Calculated properties

Task: estimate the DFT (LDA) result for Ca2MgTeO6 (C2/m) (remark: doubtful: it includes the strain energy of another functional's geometry).
Answer: energy of formation -2.70 eV per atom

Task: estimate the PET-OMAD-S (machine-learned potential) result for Ca$_{2}$Pd$_{3}$Sn$_{2}$ (#160) (remark: without LO-TO splitting).
Answer: top optical phonon 238 cm⁻¹

Q: What does DFT (LDA) give for TaPtAl (F-43m)?
A: The computed band gap is 0.49 eV.

Task: estimate the DFT-r2SCAN result for ZnYScAl (#216).
Answer: energy of formation -0.44 eV per atom

Q: What does PET-MAD-S 1.6 (machine-learned potential) give for MgCd$_{2}$ZnSe$_{4}$ (#6) (remark: without LO-TO splitting)?
A: The top optical phonon is 280 cm⁻¹.

Q: What does DFT-HSE06 give for GaAl$_{4}$P$_{3}$As$_{2}$ (#160)?
A: The mean electron mass is 0.33 electron masses.

Task: estimate the PET-OMAD-S (machine-learned potential) result for SrMg$_{2}$Sn$_{2}$ (#139).
Answer: lowest optical phonon at the zone centre (negative if imaginary) 51.06 cm⁻¹

Q: What does DFT (LDA) give for NiCu$_{3}$ (#47)?
A: The volume is 10.6 Å³ per atom.

Q: What does r2SCAN+D3(BJ)-ATM give for Sn2OFBr (Cmme)?
A: The volume is 20.1 Å³ per atom.

Q: What does DFT-PBEsol give for Hg$_{2}$SnTe$_{2}$Se$_{2}$ (#3) (pressurized to 6 GPa)?
A: The lowest optical phonon at the zone centre (negative if imaginary) is 20.21 cm⁻¹.

Q: What does DFT-r2SCAN give for In$_{3}$NPAs (#156) (pressurized to 4 GPa)?
A: The volume is 21.9 Å³ per atom.

Task: estimate the DFT-r2SCAN result for Sr$_{2}$HfO$_{4}$ (#55).
Answer: energy of formation -3.41 eV per atom